LaZr2CrN4 in P2_1/m, #11, neutral Cr vacancy defect (Vac_Cr), calculated in a cell of 32 atoms | DFT (PBEsol) | density of states within about 0.4 eV of the Fermi level 0.438 states/eV per atom
LaYP2 in P4/mmm, #123, neutral La vacancy defect (Vac_La), calculated in a cell of 32 atoms | DFT-LDA | density of states within about 0.4 eV of the Fermi level 0.348 states/eV per atom
Sr2LaF8(001) slab in Immm, #71, 18.2 Å thick layer | r2SCAN+SOC (remark: doubtful: it includes the strain energy of another functional's geometry) | surface energy 0.69 J/m²
Au5AgSb in P4/mmm, #123 | r2SCAN+SOC | density of states within about 0.4 eV of the Fermi level 0.361 states/eV per atom
Pt3TiNi2Al9 in R3, #146 | WC | theoretical band gap 0.00 eV
ZrTaW2C4(010) slab in P2_1/m, #11, 6.2 Å thick layer | r2SCAN+D3(BJ)+SOC | work function 3.87 eV
ScTaCo2Bi2(100) slab in Pmn2_1, #31, 6.4 Å thick layer | hybrid DFT (HSE06) | theoretical band gap 0.46 eV
Mn2Co3Ni3 in P4mm | DFT (PBEsol) (remark: doubtful) | formation energy -0.01 eV per atom
In2SSe2, sheet | TASK | electron affinity 4.02 eV
HfNi2Si2 in I4/mmm, #139 | DFT (r2SCAN) | density of states within about 0.4 eV of the Fermi level 0.526 states/eV per atom
BaAu3TlIn2 in Pm, #6 | DFT (r2SCAN) | mean distance from In to its 7 nearest neighbours 2.986 Å | mean distance from Tl to its 7 nearest neighbours 3.061 Å
Fe2TlS2 in I4/mmm, #139, neutral S-on-Tl antisite defect (S_Tl), 25-atom supercell, elemental reference states | r2SCAN+SOC | formation energy 0.28 eV
InGa4NAs4(010) slab in Cm, #8, 5.9 Å thick layer | hybrid DFT (HSE06) | ionization energy 5.58 eV
Ca6SiGeO2 in Fm-3m, #225 | DFT (r2SCAN) | bulk modulus 65 GPa
ZrNi2Si2(100) slab in P4/nmm, #129, 3.8 Å thick layer | DFT (r2SCAN) | mean distance to the nearest neighbour 2.343 Å | distance between the film's outermost nuclei 2.233 Å | shortest distance between two atoms 2.259 Å
Ag2MnGeS4 in I-4, P substituting for S, 1 in 16 | r2SCAN+rVV10 | substitution energy 1.72 eV
geikielite (MgTiO3) in R-3, #148, Te incorporated on the Mg sublattice (Te_Mg), on 1 of 8 sublattice sites | rMS-RPBEl | net spin moment of the cell 2 μB | largest spin moment on one atom 0.417 μB
Cd2Mg5ZnTe8 in Amm2, #38 | DFT (r2SCAN) | volume 33.4 Å³ per atom
Al3As2Sb in Pmn2_1, #31 | DFT (r2SCAN) | theoretical band gap 1.00 eV
GdVO4 in I41/amd, (100) surface, 3.6 Å film | HSE12s | electron affinity 3.21 eV
Ca5ZnO6 in C2/m, Bi substituting for Ca (site 3 of 3), 1 in 20 | WC (remark: doubtful: it includes the strain energy of another functional's geometry) | substitution energy 6.75 eV
Ag2In2GeO6(010) slab in C2/m, #12, 9.5 Å thick layer | hybrid DFT (HSE06) | theoretical smallest direct gap 1.803 eV
V3P in I-4, #82, neutral H interstitial (H_i), calculated in a cell of 32 atoms | hybrid DFT (HSE06) | density of states within about 0.4 eV of the Fermi level 0.480 states/eV per atom
Rb2MgCdF6 in Fm-3m, #225 | hybrid DFT (HSE06) | lattice constant a 8.503 Å | density 4.555 g/cm³ | mean distance to the nearest neighbour 2.234 Å | shortest distance between two atoms 2.012 Å
Ta2CrS5Se in Cm | HSE06+D3(BJ) | magnetic moment 0.22 μB per atom
RuNi2Ga3 in P4/mmm, (110) surface, 8.5 Å film | r2SCAN+rVV10 | theoretical band gap 0.00 eV
CaYZn4(100) slab in Immm, #71, 8.8 Å thick layer | r2SCAN+SOC | surface energy 1.21 J/m²
BaTiV2O8 in P-3m1, #164 | M08-SO | theoretical widest gap near the Fermi level 7.020 eV | theoretical gap between filled and empty levels 7.020 eV
Sr2PbB3P3O15 in C2 | DFT (PBEsol) | formation energy -2.59 eV per atom
InGaPSb in I2_12_12_1, #24, As incorporated on the P sublattice (As_P), on 1 of 8 sublattice sites | DFT (r2SCAN) | lattice constant a 6.007 Å | lattice constant b 6.028 Å | lattice constant c 12.02 Å | mean distance from the doped site to its 4 nearest neighbours 2.553 Å | change in volume per atom 0.709 %
MoZr2N3 in P21/m | DFT (r2SCAN) | density 7.759 g/cm³ | mean distance to the nearest neighbour 2.194 Å | lattice constant a 5.558 Å | lattice constant b 3.172 Å | lattice constant c 7.780 Å | β of the conventional cell 90.61 °
Cr4Ru, (100) film, about 10 Å thick ({210} on the underlying cubic axes), with Ta for the outermost Cr | BEEF-vdW (remark: doubtful) | magnetic moment 0.11 μB per atom